DFT results

Within r2SCAN meta-GGA, Co2 La1 Zn1 (Pmma, No. 51) is found to have a ⟨V$_{Bader}$⟩(La) of 22.9 Å³, a ⟨V$_{Bader}$⟩(Co) of 14.1 Å³ and a ⟨V$_{Bader}$⟩(Zn) of 20.9 Å³.
Within r2SCAN meta-GGA, Mo3 Pd2 Rh3 (Immm, No. 71) is found to have a ⟨V$_{Bader}$⟩(Mo) of 13.3 Å³, a ⟨V$_{Bader}$⟩(Rh) of 15.3 Å³ and a ⟨V$_{Bader}$⟩(Pd) of 15.3 Å³.
Mo5P4 (I4/m) was studied in r2SCAN meta-GGA, where its ⟨V$_{Bader}$⟩(Mo) equals 13.7 Å³ and its ⟨V$_{Bader}$⟩(P) equals 18.0 Å³.
Within r2SCAN+rVV10, bismuth monosulfide (P$\bar{3}$m1, No. 164) is found to have a ⟨V$_{Bader}$⟩(Bi) of 26.7 Å³ and a ⟨V$_{Bader}$⟩(S) of 28.5 Å³.
Ag1 Au1 Ga1 Sc1 (F$\bar{4}$3m, No. 216) was studied in r2SCAN meta-GGA, where its ⟨V$_{Bader}$⟩(Sc) equals 10.7 Å³, its ⟨V$_{Bader}$⟩(Ag) equals 19.6 Å³, its ⟨V$_{Bader}$⟩(Au) equals 24.0 Å³ and its ⟨V$_{Bader}$⟩(Ga) equals 15.9 Å³.
Ba9 N12 Ta2 (P$\bar{1}$, No. 2) was studied in r2SCAN meta-GGA, where its ⟨V$_{Bader}$⟩(Ba) equals 26.5 Å³, its ⟨V$_{Bader}$⟩(Ta) equals 12.8 Å³ and its ⟨V$_{Bader}$⟩(N) equals 18.4 Å³.
Pd5 Te1 (C2/m, No. 12) was studied in r2SCAN meta-GGA, where its ⟨V$_{Bader}$⟩(Pd) equals 16.0 Å³ and its ⟨V$_{Bader}$⟩(Te) equals 17.5 Å³.
Ag1 Al3 Pd12 (P4/mmm, No. 123) was studied in r2SCAN meta-GGA, where its ⟨V$_{Bader}$⟩(Pd) equals 16.6 Å³, its ⟨V$_{Bader}$⟩(Ag) equals 15.0 Å³ and its ⟨V$_{Bader}$⟩(Al) equals 7.1 Å³.